Simulation summary

compound, symmetry, system, functional, remark, surface formation energy [J/m2]
LiUN2, I41/amd, "(001) surface, 11.0 Å film", LDA, doubtful: it includes the strain energy of another functional's geometry, 1.01
AuAg4 (101), "I4/mmm, tetragonal", 8.5 Å film, PBEsol, -, 1.20
RuNi4Ga5 (110), "P4/mmm, tetragonal", 4.2 Å film, r2SCAN-L, doubtful: it includes the strain energy of another functional's geometry, 1.21
Tl2SeI4 (101), "I4/mmm, tetragonal", 11.7 Å film, PET-MAD-S 1.6 (machine-learned potential), -, 0.08
Zr3CoGe2, Pnma, "(001) surface, 5.2 Å film", HSE12, doubtful: it includes the strain energy of another functional's geometry, 1.86
Hf2CoAu (100), "P2_1/m, monoclinic", 10.0 Å film, PBEsol, -, 1.88
Pd5Ag4Zn (110), "P4/mmm, tetragonal", 8.0 Å film, rev-vdW-DF2, doubtful: it includes the strain energy of another functional's geometry, 1.46
La2Ir2Pt2P3, I-4m2, "(100) surface, 8.2 Å film", r2SCAN+SOC, doubtful: it includes the strain energy of another functional's geometry, 1.51
CaAg4Zn2 (101), "I4/mmm, tetragonal", 12.5 Å film, BLYP, doubtful: it includes the strain energy of another functional's geometry, 0.45
ordered In0.6Al0.4Sb (100), "Imm2, orthorhombic", 6.8 Å film, HSE06, -, 0.52
Y4PtIn3, P4/mmm, "(110) surface, 12.5 Å film", PBEsol, -, 1.04
KTlCl4 (001), "I4_1/a, tetragonal", 15.1 Å film, PBEsol, -, 0.08